First-principles data

| crystal | space group | system | theory | remark | result |
|---|---|---|---|---|---|
| Ag₂CdSSe₃Si | Cm | - | r²SCAN | - | lowest zone-center optical phonon frequency (negative if imaginary) 29.67 cm^-1 |
| BiEr₂Te | R-3m | - | AM05+U | - | average DOS within approximately ±0.2 eV of the Fermi level 2.611 states/eV per atom; Fermi velocity averaged over the Fermi surface 0.810 10⁵ m/s; spin polarization near the Fermi level -90.14 %; maximum local spin moment 2.728 Bohr magnetons |
| ClCsO₂Rb | Cm | - | HSEsol+SOC | - | V/N 28.5 Å³/atom |
| YLuAl2O6 | R-3 | on the lattice of YScAl2O6 | HSE06+BSE | doubtful | electron–hole binding energy of the lowest direct excitonic state 0.861 eV; energy of the lowest optically active exciton 5.774 eV; refractive index at 589 nm including excitonic effects 1.920 |
| Cd₂Hg₂SeTe₃ | R3m | - | PET-OMAD-S (machine-learned potential) | - | lowest zone-center optical phonon frequency (negative if imaginary) 15.41 cm^-1 |
| CuLa₃Se₇Sn | P6₃ | -2.4% biaxial strain parallel to (0001) | HISS | - | calculated band gap 2.38 eV |
| AlIn₃N₂P₂ | Amm2 | - | HISS | - | V/N 18.3 Å³/atom |
| GaAlNP | Pmc21 | - | PBEsol | - | Hill-averaged shear modulus GH 65.93 GPa; isotropic Young's modulus in the Voigt–Reuss–Hill (VRH) scheme 167.8 GPa; νH 0.273; Vickers hardness HV from an empirical formula 9.955 GPa; longitudinal wave velocity of the polycrystalline aggregate 7.343 km s⁻¹; S-wave velocity of the polycrystalline material 4.106 km s⁻¹ |